Computed values

[HSE06 on r2SCAN+rVV10 geometries] polar o-HfO2 co-doped on the cation sublattice with La (3.12%) and V (3.12%), zero stress, single Hf30LaVO64 SQS, lowest-energy unconstrained switching path found, 32 f.u. reversed: theoretical band gap (at the transition state) = 3.80 eV
[HSE06 on r2SCAN+rVV10 geometries] polar Pca2₁ phase of ZrO2 with 6.25 cat.% La and compensating vacancies on 1.56% of O sites, (111)-oriented film at +2% biaxial strain, single Zr30La2O63 special quasirandom structure, lowest unconstrained polarization-switching path found for 32 formula units: theoretical band gap (at the transition state) = 4.85 eV
[HSE06 on r2SCAN+rVV10 geometries] polar orthorhombic (Pca21) HfO2 with La on 6.25% of the cation sites and compensating vacancies on 1.56% of the O sites, clamped to the polar phase's (111) plane at +2% biaxial strain, in its own lowest orientation, one quasi-random Hf30La2O63 cell (remark: not checked against measurements): theoretical band gap (counting any defect levels) = 5.10 eV